Q: What does r2SCAN+rVV10 give for one Zn atom on free-standing graphene with a divacancy whose 4 rim atoms each carry one H (where it lands)?
A: The shortest Zn-H distance is 3.26 Å.